DFT results

antiperovskite Ba₃SnO by PBEsol -> lowest ω_opt(Γ) (< 0 if imaginary) 39.26 1/cm
La₄Al₃In in C2/m, No. 12 by HSE06 -> lowest ω_opt(Γ) (< 0 if imaginary) 59.52 1/cm
C2As2F12N2Te4 in P21/c, at 8 GPa by HSE06+D3(BJ) (remark: doubtful: the cell isn't fully relaxed) -> lowest ω_opt(Γ) (< 0 if imaginary) 24.28 1/cm
ZnNbF₆ in Fm3̄m, No. 225 by PBEsol -> lowest ω_opt(Γ) (< 0 if imaginary) -31.59 1/cm
TaWNb₂Si₄As₄ in I4mm, No. 107 by PET-OMat-S (machine-learned potential) -> lowest ω_opt(Γ) (< 0 if imaginary) 109.9 1/cm
ZrTiSi in P-62m by HSE06 -> lowest ω_opt(Γ) (< 0 if imaginary) 167.6 1/cm
MgCd₃S₂Se₂ in R3m, No. 160 by r2SCAN -> lowest ω_opt(Γ) (< 0 if imaginary) 28.77 1/cm
ZnSiO₃ in Ibam, No. 72, -2% strain applied along the [001] axis by r2SCAN -> lowest ω_opt(Γ) (< 0 if imaginary) -40.06 1/cm, orientationally averaged electronic relative permittivity ε_r,∞ 2.548, directionally averaged long-wavelength refractive index 1.596; vs measured: unstrained ZnSiO3 (amorphous): refractive index 1.65 (at 589 nm)
Zr5Ru4In in P4/mmm by PBEsol -> lowest ω_opt(Γ) (< 0 if imaginary) 49.51 1/cm
BaSrTe₂O₈ in P3̄m1, No. 164 by SevenNet-0 (machine-learned potential) -> lowest ω_opt(Γ) (< 0 if imaginary) -64.81 1/cm
Pt₃Cu₅ in Cmmm, No. 65 by EAM (force field) -> lowest ω_opt(Γ) (< 0 if imaginary) 62.60 1/cm
CsClF6 in R-3m by SevenNet-0 (machine-learned potential) -> lowest ω_opt(Γ) (< 0 if imaginary) 13.75 1/cm
In₂AlP₂As in Cm, No. 8 by PET-MAD-S 1.6 (machine-learned potential) -> lowest ω_opt(Γ) (< 0 if imaginary) 65.51 1/cm
YAuZn₂Ge in I4mm, No. 107 by r2SCAN -> lowest ω_opt(Γ) (< 0 if imaginary) 68.84 1/cm
SrPbCo₄C₄ in I422, No. 97 by PBEsol -> lowest ω_opt(Γ) (< 0 if imaginary) -293.7 1/cm
PdCoPt₄ in Pmmm, No. 47 by SevenNet-l3i5 (machine-learned potential) -> lowest ω_opt(Γ) (< 0 if imaginary) 55.49 1/cm
In₂BiSe in P4/mmm, No. 123 by GAM -> lowest ω_opt(Γ) (< 0 if imaginary) -64.98 1/cm
KBiSeTe in R3m by PET-MAD-S 1.6 (machine-learned potential) -> lowest ω_opt(Γ) (< 0 if imaginary) 58.65 1/cm
Cs₂SrSnGeS₄ in Cm, No. 8 by SevenNet-0 (machine-learned potential) -> lowest ω_opt(Γ) (< 0 if imaginary) -47.56 1/cm
YNbS4 in I41/a by MACE-MPA-0+D3(BJ) (machine-learned potential) -> lowest ω_opt(Γ) (< 0 if imaginary) 37.25 1/cm
SrIn₂S₄ in I422, No. 97 by LDA -> lowest ω_opt(Γ) (< 0 if imaginary) 51.27 1/cm
Pd3Ni4 in Immm by MACE-MPA-0 (machine-learned potential) -> lowest ω_opt(Γ) (< 0 if imaginary) 71.93 1/cm
NbRuFeIn in F4̄3m, No. 216 by PBEsol -> lowest ω_opt(Γ) (< 0 if imaginary) 173.2 1/cm
TiNb₂Mo₄ in R3m, No. 160 by PET-OMAD-S (machine-learned potential) -> lowest ω_opt(Γ) (< 0 if imaginary) 20.24 1/cm